WRu$_{6}$Ti$_{5}$ in Cmmm by DFT-LDA (remark: doubtful: it includes the strain energy of another functional's geometry) -> formation energy -0.56 eV/atom
Ba$_{4}$SiGe$_{3}$ in Cm by GGA-PBEsol -> lowest Γ-point phonon frequency excluding acoustic modes (imaginary reported as negative) 70.61 cm^-1
Al$_{3}$PAs$_{2}$ in Immm by rVV10 -> mean density of states in a window of roughly ±0.2 eV centred on E$_{F}$ 0.407 states/eV per atom
LaMn$_{2}$SiGeC in P4mm by WC -> mean density of states in a window of roughly ±0.2 eV centred on E$_{F}$ 0.803 states/eV per atom, near-E$_{F}$ spin polarization 1.52 %, largest local spin magnetic moment μ$_{spin}$ 2.252 μ_B